* TiNbB₂(010) surface (#38), film thickness 8.2 Å: DFT-PBE work function 3.89 eV
* In₂GaP₂As(010) surface (#44), film thickness 6.1 Å: DFT (LDA) surface energy per unit area 0.87 J/m^2
* MgSnN2 (P-6m2), (11-20) surface, 7.5 Å film: DFT-PBE work function 4.61 eV
* cubic Mg₂Ge(311) surface, film thickness 17.3 Å: DFT (r2SCAN) E_vac − E_CBM 3.70 eV
* SnSi₅Ge₆ (#156), substitutional B on the Si site (site 3 of 5), 1/15 substitution: DFT-PBE a 3.989 Å, c 19.74 Å, doped-site bond distance d_avg, averaged over the 4 nearest neighbours 2.164 Å, relative change in mean atomic volume -2.613 %
* TiSiC₂ (#160), neutral Ti interstitial, periodic cell with 28 atoms: DFT-PBEsol calculated largest energy gap near the Fermi level 0.403 eV, calculated ε(lowest unoccupied) − ε(highest occupied) 0.000 eV
* Sc₄AlInN₆ (#65), neutral missing N atom (site 2 of 4), pure-element reservoirs, 24-atom supercell: DFT-PBE energy of formation 1.56 eV
* rock-salt ScN(110) surface (#225), film thickness 9.5 Å: DFT-PBEsol E_vac − E_CBM 3.05 eV
* L12 Ni3Fe (Pm-3m), (111) surface, 8.2 Å film: DFT-PBE work function 5.01 eV
* B₂NAs(010) surface (#12), film thickness 5.3 Å: DFT (r2SCAN) VBM depth below vacuum 5.36 eV
* ordered In₀.₅Ga₀.₅Te, free-standing 2D crystal: DFT-PBEsol calculated bandgap energy 1.36 eV
* AlB₂P₃(112̄0) surface (#156), film thickness 6.8 Å: DFT-PBE VBM depth below vacuum 5.38 eV